defect chalcopyrite HgGa2Te4 (I-4) was studied in r2SCAN+rVV10, where its hole mass (in the ab plane) equals 0.44 m_e and its hole mass (along c) equals 0.51 m_e.

CoIr4V4 (I4/mmm) was studied in r²SCAN, where its field gradient Vzz (V) equals -1.01 ×10²¹ V/m², its field gradient's asymmetry (V) equals 0.51, its quadrupole coupling size (V) equals 1.27 MHz, its highest NQR line (V) equals 0.264 MHz, its field gradient Vzz (Co) equals 2.07 ×10²¹ V/m² and its field gradient's asymmetry (Co) equals 0.00.